Calculated properties

Q: What does LDA+SOC give for NaAlGa (space group P4/nmm)?
A: The D(E) averaged from about 0.2 eV below to about 0.2 eV above E_F is 0.381 states/eV per atom.

Task: estimate the r²SCAN result for lutetium (Lu) (space group P6_3/mmc).
Answer: D(E) averaged from about 0.2 eV below to about 0.2 eV above E_F 1.639 states/eV per atom, Fermi-surface average of v_F 3.050 10⁵ m/s, unscreened plasma energy averaged over polarisation directions 4.115 eV, intraband plasma frequency ω_p (E ∥ ab) 3.429 eV, Drude plasma energy ħω_p along the c axis 5.225 eV and mean ρ_0 × λ over crystal directions 10.04 10⁻¹⁶ Ω m²